First-principles data

3C-silicon carbide (space group F-43m, no. 216), Si-site Ag, 3C polytype, charge +1, spin 1, about C3v symmetry, nucleus: Si with 4 C at 1.85 to 1.88 Å, 1.85 Å from the atom with the most spin, mean of 6 alike / DFT-HSE06 (remark: the isotropic part lacks core polarization) / weakest principal silicon-29 hyperfine coupling 8.51 MHz / intermediate-magnitude principal value of the ²⁹Si hyperfine tensor 9.36 MHz / largest-magnitude principal component of A(²⁹Si) 9.79 MHz